{"formula": "alpha-Al2O3", "case": "substitutional Zr on the Al site adjacent to substitutional Y on the Al site, in its lowest form at each charge", "xc": "r2SCAN meta-GGA", "remark": "not checked against measurements", "relaxation volume in charge state 0 [Å3]": 26.0}